According to r2SCAN+rVV10, polar orthorhombic (Pca21) Hf0.5Zr0.5O2 ((101) film at +3% biaxial strain, one quasi-random Hf16Zr16O64 cell, uniform polarization reversal with the polar and spacer layers swapping roles) (remark: not checked against measurements; probably an upper bound; the band's highest image may be no saddle; another path to the same state is lower) has a ferroelectric switching barrier of 67.8 meV per formula unit.
According to harmonic transition-state theory on r2SCAN+rVV10//rev-vdW-DF2, the reaction SiH2Cl2* → SiH2Cl* + Cl* on Si-terminated C54-TiSi2(111) precovered with 5.9 I per nm² (1.36 nm² cell) (remark: the same calculation in rev-vdW-DF2 missed its lab check on clean surfaces' barriers; the layer has a lower arrangement that the search missed; the surface itself rearranges; counts from the reactant's rearranged layer; the saddle is mainly another motion than the bond's breaking) has a log10 of the reactive sticking probability at 300 °C, assuming no blocking by the layer of -13.1.